Computed values

According to PBEsol, a neutral Po monovacancy (V_Po) in BaCdOPo (P6_3mc) (32-atom cell, chemical potentials of the pure elements) has a ΔEf of 1.60 eV.
According to HSE06, the (110) surface of Co4Pt3Pd2Ni (P4/mmm) (7.5 Å film) (remark: doubtful: the cells may be in different spin or electronic states, so their differences needn't come from the stated change) has a net magnetic moment μ of 1.19 Bohr magnetons per atom.
At the MACE-MPA-0 (machine-learned potential) level, neutral Pd on the Mg site (Pd_Mg) (site 4 of 4) in Mg3Pd (P6_3cm) (24-site supercell, μ_Pd at the Pd-rich limit) shows a ΔEf of -1.20 eV.
At the HSE06 level, neutral Al on the Hf site (Al_Hf) in Al3CoCuHf3Rh (P-6) (27-atom supercell) shows a D(E) averaged from about 0.4 eV below to about 0.4 eV above EF of 0.289 states/eV per atom.